rev-vdW-DF2+U gives CrBrI2 in Cmcm (remark: not the ground state; doubtful: it includes the strain energy of another functional's geometry) a ΔE relative to Ama2 of -4.43 meV/atom.